Ag_Ru in a-Ru<sub>72</sub>B<sub>28</sub>, mean of the per-site values by RPBE on r²SCAN geometries (remark: not checked against measurements; a learned potential made the glass) -> energy of substitution with Ag and Ru chemical potentials taken from the bulk elements 1.45 eV
Ir in place of one Ti atom 1.3 Å below the Si-terminated C49-TiSi2(021) surface, axes a < c < b by RPBE on rescaled rev-vdW-DF2 geometries (remark: the same calculation in rev-vdW-DF2 missed its lab check on pure metals; the real surface would probably be partly covered by its own adatoms) -> substitution energy of Ir for Ti relative to bulk Ir and bulk Ti 1.13 eV, segregation energy E<sub>seg</sub> with respect to the same type of site at a depth of 4.5 Å (negative if this site is favoured) -0.90 eV
Zn in place of one N atom in the top plane of the N-terminated ε-TaN(10-11) surface, Zn relaxes off the site by rev-vdW-DF2 (remark: this method missed its lab check on pure metals; metastable, as the impurity lies lower away from the site) -> E<sub>f</sub>(Zn_N) with μ_Zn from bulk Zn and μ_N = E(NH<sub>3</sub>, g) − 3/2 E(H<sub>2</sub>) 2.06 eV, segregation energy E<sub>seg</sub> with respect to the same type of site at a depth of 4.8 Å (negative if this site is favoured) -5.38 eV
Al-terminated Al<sub>3</sub>Ti(110) slab with H substituted at one Al site 1.1 Å below the surface, vacancy formation included, H at the side of the vacancy by BEEF-vdW on rescaled rev-vdW-DF2 geometries (remark: the same calculation in rev-vdW-DF2 missed its lab check on pure metals) -> E<sub>sub</sub>(H_Al), references ½ H<sub>2</sub> gas and solid Al 1.88 eV, segregation energy E<sub>seg</sub> with respect to the same type of site at a depth of 4.0 Å (negative if this site is favoured) -0.31 eV
Nb_Ni in NiSi(010) (Ni/Si-terminated, site depth 1.6 Å), lattice constants ordered b < a < c by rev-vdW-DF2 (remark: this method missed its lab check on pure metals; metastable, as a structure with a displaced host atom lies lower) -> ΔE for host + Nb(s) → host with Nb replacing one Ni + Ni(s, ferromagnetic) 0.91 eV, segregation energy E<sub>seg</sub> with respect to the same type of site at a depth of 5.0 Å (negative if this site is favoured) -1.06 eV
Sc-terminated ScSi(010) slab with Pd substituted at one Sc site 4.8 Å below the surface, lattice constants c < a < b by r²SCAN+rVV10 on rescaled rev-vdW-DF2 geometries (remark: the same calculation in rev-vdW-DF2 missed its lab check on pure metals) -> substitution energy of Pd for Sc relative to bulk Pd and bulk Sc 1.71 eV
Zr in place of one Mo atom 2.5 Å below the Mo(111) surface by RPBE on rescaled rev-vdW-DF2 geometries (remark: the same calculation in rev-vdW-DF2 missed its lab check on pure metals) -> substitution energy of Zr for Mo relative to bulk Zr and bulk Mo 0.26 eV, segregation energy E<sub>seg</sub> with respect to the same type of site at a depth of 5.2 Å (negative if this site is favoured) 0.13 eV
Rh in place of one Si atom 4.5 Å below the Si-terminated hexagonal MoSi2(10-11) surface by RPBE on rescaled rev-vdW-DF2 geometries (remark: the same calculation in rev-vdW-DF2 missed its lab check on pure metals) -> substitution energy of Rh for Si relative to bulk Rh and bulk Si 1.38 eV
Zr in place of one Ni atom 4.4 Å below the Ni-terminated δ-Ni2Si(100) surface, axes b < a < c by rev-vdW-DF2 (remark: this method missed its lab check on pure metals; the clean slab may be magnetic) -> ΔE for host + Zr(s) → host with Zr replacing one Ni + Ni(s, ferromagnetic) 0.57 eV
Al-terminated NiAl(100) slab with Mo substituted at one Al site 5.7 Å below the surface by r²SCAN+rVV10 on rescaled rev-vdW-DF2 geometries (remark: the same calculation in rev-vdW-DF2 missed its lab check on pure metals; the clean slab may be magnetic) -> substitution energy of Mo for Al relative to bulk Mo and bulk Al 2.59 eV
Sc in place of one W atom 3.1 Å below the W(100) surface by rev-vdW-DF2 (remark: this method missed its lab check on pure metals) -> substitution energy of Sc for W relative to bulk Sc and bulk W 0.10 eV, segregation energy E<sub>seg</sub> with respect to the same type of site at a depth of 4.6 Å (negative if this site is favoured) -0.51 eV
B on Ta's site in amorphous Ni50Ta50, mean over sites by RPBE on r²SCAN geometries (remark: not checked against measurements; a learned potential made the glass; only 2 sites gave a value) -> energy of substitution with B and Ta chemical potentials taken from the bulk elements 0.17 eV
Hf_Si in TiSi(210) (Si/Ti-terminated, site depth 5.0 Å), cell axes ordered b < c < a by BEEF-vdW on rescaled rev-vdW-DF2 geometries (remark: the same calculation in rev-vdW-DF2 missed its lab check on pure metals) -> substitution energy of Hf for Si relative to bulk Hf and bulk Si 3.50 eV
substitutional Ag at a lattice site 5.2 Å below the ferromagnetic Ni(100) surface by rev-vdW-DF2 (remark: this method missed its lab check on pure metals) -> ΔE for host + Ag(s) → host with Ag replacing one Ni + Ni(s, ferromagnetic) 1.10 eV
Ti_W in a-W<sub>39</sub>Si<sub>23</sub>N<sub>38</sub>, mean of the per-site values by r2SCAN (remark: not checked against measurements; a learned potential made the glass) -> energy of substitution with Ti and W chemical potentials taken from the bulk elements -2.16 eV
Ru(10-11) with one Ru atom 4.4 Å below the surface replaced by Rh by rev-vdW-DF2 (remark: this method missed its lab check on pure metals) -> substitution energy of Rh for Ru relative to bulk Rh and bulk Ru -0.02 eV